Calculated properties

Compound, Space group, Method, Result
LiTlTcBr6, P-31c, r²SCAN+rVV10, Tl 6s orbital occupancy per atom 1.9; mean energy of the filled thallium 6s states measured from the valence band edge -3.59 eV; Tl 6p orbital occupancy per atom 0.8; Tc 4d orbital occupancy per atom 5.3; mean energy of the filled technetium 4d states measured from the valence band edge -3.05 eV; Br 4p orbital occupancy per atom 5.4
triclinic La₃CrTi₃O₁₂, "P1, no. 1", r²SCAN+U, Ti 3d orbital occupancy per atom 1.9; mean energy of the filled titanium 3d states measured from the valence band edge -3.97 eV; O 2p orbital occupancy per atom 4.9; mean energy of the filled oxygen 2p states measured from the valence band edge -2.96 eV
orthorhombic Pd₃Bi₂Sb, "Cmcm, no. 63", r2SCAN meta-GGA, Sb 5s orbital occupancy per atom 1.7; centroid of the occupied Sb 5s PDOS (EF = 0) -9.69 eV; Sb 5p orbital occupancy per atom 3.3; centroid of the occupied Sb 5p PDOS (EF = 0) -3.57 eV
orthorhombic La₂CoNi₂, "Immm, no. 71", r2SCAN meta-GGA, La 5d orbital occupancy per atom 2.5; centroid of the occupied La 5d PDOS (EF = 0) -2.12 eV; La 4f orbital occupancy per atom 0.2; centroid of the occupied La 4f PDOS (EF = 0) -1.68 eV; Co 3d orbital occupancy per atom 7.7; centroid of the occupied Co 3d PDOS (EF = 0) -2.53 eV
monoclinic MnNbTe₅, "P2₁/m, no. 11", r²SCAN+rVV10, Mn 3d orbital occupancy per atom 5.5; centroid of the occupied Mn 3d PDOS (EF = 0) -3.48 eV; Nb 4d orbital occupancy per atom 4.3; centroid of the occupied Nb 4d PDOS (EF = 0) -2.98 eV; Te 5s orbital occupancy per atom 1.9; centroid of the occupied Te 5s PDOS (EF = 0) -11.56 eV
monoclinic La₆CoIn, "C2/m, no. 12", r2SCAN meta-GGA, In 5s orbital occupancy per atom 1.2; centroid of the occupied In 5s PDOS (EF = 0) -5.19 eV; In 5p orbital occupancy per atom 2.2; centroid of the occupied In 5p PDOS (EF = 0) -1.15 eV
rhombohedral LiBa₅Nb₄O₁₅, "R-3m, no. 166", r2SCAN meta-GGA, Ba 5p orbital occupancy per atom 5.9; centroid of the occupied Ba 5p PDOS (EF = 0) -13.44 eV; Nb 4d orbital occupancy per atom 2.6; centroid of the occupied Nb 4d PDOS (EF = 0) -6.13 eV; O 2p orbital occupancy per atom 5.0; centroid of the occupied O 2p PDOS (EF = 0) -4.94 eV
monoclinic MoZn, "P2₁/m, no. 11", r2SCAN meta-GGA, Mo 4d orbital occupancy per atom 5.5; centroid of the occupied Mo 4d PDOS (EF = 0) -2.50 eV; Zn 3d orbital occupancy per atom 9.9; centroid of the occupied Zn 3d PDOS (EF = 0) -7.56 eV
monoclinic Sc₆SiSe₅, "C2/m, no. 12", r2SCAN meta-GGA, Sc 3d orbital occupancy per atom 1.9; centroid of the occupied Sc 3d PDOS (EF = 0) -3.11 eV; Si 3p orbital occupancy per atom 3.4; centroid of the occupied Si 3p PDOS (EF = 0) -2.48 eV; Se 4p orbital occupancy per atom 4.8; centroid of the occupied Se 4p PDOS (EF = 0) -4.95 eV
triclinic La₃IrAu, "P-1, no. 2", r2SCAN meta-GGA, La 5d orbital occupancy per atom 2.2; centroid of the occupied La 5d PDOS (EF = 0) -2.06 eV; La 4f orbital occupancy per atom 0.2; centroid of the occupied La 4f PDOS (EF = 0) -2.11 eV; Ir 5d orbital occupancy per atom 7.9; centroid of the occupied Ir 5d PDOS (EF = 0) -2.79 eV
triclinic C₁₀H₂₀MoN₂O₂, "P-1, no. 2", r²SCAN+rVV10, C 2p orbital occupancy per atom 2.8; mean energy of the filled carbon 2p states measured from the valence band edge -6.55 eV; O 2p orbital occupancy per atom 4.7; mean energy of the filled oxygen 2p states measured from the valence band edge -5.71 eV
MgFeGe2, Cmcm, r2SCAN meta-GGA, Fe 3d orbital occupancy per atom 7.1; centroid of the occupied Fe 3d PDOS (EF = 0) -1.95 eV; Ge 4s orbital occupancy per atom 1.5; centroid of the occupied Ge 4s PDOS (EF = 0) -8.65 eV; Ge 4p orbital occupancy per atom 3.1; centroid of the occupied Ge 4p PDOS (EF = 0) -3.74 eV
trigonal Rb₂GdYSe₄, "P-3m1, no. 164", r²SCAN+rVV10, Se 4p orbital occupancy per atom 4.9; mean energy of the filled selenium 4p states measured from the valence band edge -1.43 eV
rhombohedral LaIrZn₂, "R3m, no. 160", r2SCAN meta-GGA, Zn 3d orbital occupancy per atom 9.9; centroid of the occupied Zn 3d PDOS (EF = 0) -7.44 eV
Tutton salt Tl₂Ni(SeO₄)₂·6H₂O, -, r²SCAN+U, Tl 6s orbital occupancy per atom 2.0; mean energy of the filled thallium 6s states measured from the valence band edge -2.33 eV; Tl 6p orbital occupancy per atom 0.4; mean energy of the filled thallium 6p states measured from the valence band edge -2.45 eV; Ni 3d orbital occupancy per atom 8.2; mean energy of the filled nickel 3d states measured from the valence band edge -1.82 eV
Sr4PdBi8, Pmm2, r²SCAN+rVV10, Pd 4d orbital occupancy per atom 9.4; centroid of the occupied Pd 4d PDOS (EF = 0) -3.36 eV; Bi 6s orbital occupancy per atom 1.9; centroid of the occupied Bi 6s PDOS (EF = 0) -10.96 eV; Bi 6p orbital occupancy per atom 3.7; centroid of the occupied Bi 6p PDOS (EF = 0) -2.52 eV